Task: estimate the DFT-r2SCAN result for Rb2CuAgH4 (Fddd).
Answer: Bader partial charge averaged over Rb sites 0.79 e, Bader partial charge averaged over Cu sites 0.21 e, Bader partial charge averaged over Ag sites 0.01 e and Bader partial charge averaged over H sites -0.45 e

Task: estimate the DFT-r2SCAN result for Co3Ni3Cu (P63/m).
Answer: Bader partial charge averaged over Co sites 0.14 e, Bader partial charge averaged over Ni sites -0.10 e and Bader partial charge averaged over Cu sites -0.11 e

Q: What does DFT-r2SCAN give for CaCoSi3 (Cmmm)?
A: The Bader partial charge averaged over Ca sites is 1.36 e, the Bader partial charge averaged over Co sites is -0.95 e and the Bader partial charge averaged over Si sites is -0.14 e.

Q: What does DFT-r2SCAN give for La3RuAg2 (P2/m)?
A: The Bader partial charge averaged over La sites is 1.24 e, the Bader partial charge averaged over Ru sites is -1.62 e and the Bader partial charge averaged over Ag sites is -1.05 e.

Q: What does r2SCAN+rVV10 give for C19H16BrNO (P21)?
A: The Bader partial charge averaged over C sites is 0.07 e, the Bader partial charge averaged over H sites is 0.09 e, the Bader partial charge averaged over O sites is -1.22 e, the Bader partial charge averaged over N sites is -1.35 e and the Bader partial charge averaged over Br sites is -0.09 e.

Task: estimate the DFT-r2SCAN result for Ca3Pt4Ga2 (C2/m).
Answer: Bader partial charge averaged over Ca sites 1.42 e, Bader partial charge averaged over Pt sites -1.24 e and Bader partial charge averaged over Ga sites 0.34 e

Q: What does DFT-r2SCAN give for Ba2Sr3In4 (P-3m1)?
A: The Bader partial charge averaged over Ba sites is 1.04 e, the Bader partial charge averaged over Sr sites is 1.24 e and the Bader partial charge averaged over In sites is -1.45 e.

Task: estimate the DFT-r2SCAN result for CaCuScTe2Se (Cmcm).
Answer: Bader partial charge averaged over Ca sites 1.50 e, Bader partial charge averaged over Cu sites 0.24 e, Bader partial charge averaged over Sc sites 1.72 e, Bader partial charge averaged over Te sites -1.13 e and Bader partial charge averaged over Se sites -1.21 e

Task: estimate the DFT-r2SCAN result for Ti5Pd4Zn (Pmmm).
Answer: Bader partial charge averaged over Ti sites 1.20 e, Bader partial charge averaged over Pd sites -1.30 e and Bader partial charge averaged over Zn sites -0.83 e

Q: What does DFT-r2SCAN give for W2CoRh (P4/mmm)?
A: The Bader partial charge averaged over W sites is 0.52 e, the Bader partial charge averaged over Co sites is -0.36 e and the Bader partial charge averaged over Rh sites is -0.68 e.

Q: What does DFT-r2SCAN give for Y2NiCu2 (C2/m)?
A: The Bader partial charge averaged over Y sites is 1.58 e, the Bader partial charge averaged over Ni sites is -1.04 e and the Bader partial charge averaged over Cu sites is -1.06 e.

Task: estimate the r2SCAN+rVV10 result for K2Zr7Cl18 (P-1).
Answer: Bader partial charge averaged over K sites 0.91 e, Bader partial charge averaged over Zr sites 1.57 e and Bader partial charge averaged over Cl sites -0.71 e

Task: estimate the DFT-r2SCAN result for Rh2IrPt9 (P4/mmm).
Answer: Bader partial charge averaged over Rh sites 0.26 e, Bader partial charge averaged over Ir sites 0.15 e and Bader partial charge averaged over Pt sites -0.07 e

Task: estimate the r2SCAN+rVV10 result for Pb2UCl8 (C2/m).
Answer: Bader partial charge averaged over Pb sites 1.38 e, Bader partial charge averaged over U sites 2.40 e and Bader partial charge averaged over Cl sites -0.65 e

Task: estimate the r2SCAN+rVV10 result for C14H19NO3 (P21).
Answer: Bader partial charge averaged over C sites 0.22 e, Bader partial charge averaged over H sites 0.10 e, Bader partial charge averaged over O sites -1.22 e and Bader partial charge averaged over N sites -1.27 e

Q: What does DFT-r2SCAN give for Sc3RuGa3Si2 (P-62m)?
A: The Bader partial charge averaged over Sc sites is 1.54 e, the Bader partial charge averaged over Ru sites is -1.36 e, the Bader partial charge averaged over Ga sites is -0.10 e and the Bader partial charge averaged over Si sites is -1.48 e.

Q: What does DFT-r2SCAN give for YRuF6 (R-3)?
A: The Bader partial charge averaged over Y sites is 2.43 e, the Bader partial charge averaged over Ru sites is 1.87 e and the Bader partial charge averaged over F sites is -0.72 e.

Q: What does DFT-r2SCAN give for Ag2CdSiS4 (Pmn21)?
A: The Bader partial charge averaged over Ag sites is 0.45 e, the Bader partial charge averaged over Cd sites is 0.98 e, the Bader partial charge averaged over Si sites is 2.68 e and the Bader partial charge averaged over S sites is -1.14 e.

Task: estimate the DFT-r2SCAN result for Nb2OsB2 (P4/mnc).
Answer: Bader partial charge averaged over Nb sites 1.41 e, Bader partial charge averaged over Os sites -0.87 e and Bader partial charge averaged over B sites -0.97 e

Q: What does DFT-r2SCAN give for PtZnSn (F-43m)?
A: The Bader partial charge averaged over Pt sites is -1.31 e, the Bader partial charge averaged over Zn sites is 0.52 e and the Bader partial charge averaged over Sn sites is 0.79 e.

Task: estimate the DFT-r2SCAN result for ScTiIrO6 (P-31c).
Answer: Bader partial charge averaged over Sc sites 2.18 e, Bader partial charge averaged over Ti sites 2.34 e, Bader partial charge averaged over Ir sites 2.02 e and Bader partial charge averaged over O sites -1.09 e

Task: estimate the DFT-r2SCAN result for CuSe (F-43m).
Answer: Bader partial charge averaged over Cu sites 0.50 e and Bader partial charge averaged over Se sites -0.50 e

Q: What does DFT-r2SCAN give for BaMgZn (C2/m)?
A: The Bader partial charge averaged over Ba sites is 1.04 e, the Bader partial charge averaged over Mg sites is 0.31 e and the Bader partial charge averaged over Zn sites is -1.35 e.

Task: estimate the DFT-r2SCAN result for Na2Nb4O11 (R-3c).
Answer: Bader partial charge averaged over Na sites 0.91 e, Bader partial charge averaged over Nb sites 2.92 e and Bader partial charge averaged over O sites -1.23 e

Task: estimate the DFT-r2SCAN result for Mg4AgAu2 (R-3m).
Answer: Bader partial charge averaged over Mg sites 1.55 e, Bader partial charge averaged over Ag sites -1.05 e and Bader partial charge averaged over Au sites -2.58 e

Q: What does DFT-r2SCAN give for Zr6ZnIn5 (Cmmm)?
A: The Bader partial charge averaged over Zr sites is 0.89 e, the Bader partial charge averaged over Zn sites is -0.80 e and the Bader partial charge averaged over In sites is -0.91 e.

Q: What does r2SCAN+rVV10 give for CsCuPaSe3 (Cmcm)?
A: The Bader partial charge averaged over Cs sites is 0.80 e, the Bader partial charge averaged over Cu sites is 0.33 e, the Bader partial charge averaged over Pa sites is 2.07 e and the Bader partial charge averaged over Se sites is -1.07 e.

Q: What does r2SCAN+rVV10 give for KTlGa2Br8 (R-3)?
A: The Bader partial charge averaged over K sites is 0.87 e, the Bader partial charge averaged over Tl sites is 0.78 e, the Bader partial charge averaged over Ga sites is 1.40 e and the Bader partial charge averaged over Br sites is -0.56 e.

Task: estimate the r2SCAN+rVV10 result for C13H16O4 (P21).
Answer: Bader partial charge averaged over C sites 0.30 e, Bader partial charge averaged over H sites 0.05 e and Bader partial charge averaged over O sites -1.19 e

Q: What does DFT-r2SCAN give for Cr4Mn2Zn3N3 (C2/c)?
A: The Bader partial charge averaged over Cr sites is 1.03 e, the Bader partial charge averaged over Mn sites is 0.84 e, the Bader partial charge averaged over Zn sites is -0.35 e and the Bader partial charge averaged over N sites is -1.58 e.

Q: What does DFT-r2SCAN give for La6Ir3Ga (P21/m)?
A: The Bader partial charge averaged over La sites is 1.27 e, the Bader partial charge averaged over Ir sites is -2.01 e and the Bader partial charge averaged over Ga sites is -1.58 e.

Q: What does DFT-r2SCAN give for Sr2Au4Al3Sn (P-4m2)?
A: The Bader partial charge averaged over Sr sites is 1.43 e, the Bader partial charge averaged over Au sites is -1.88 e, the Bader partial charge averaged over Al sites is 1.49 e and the Bader partial charge averaged over Sn sites is 0.20 e.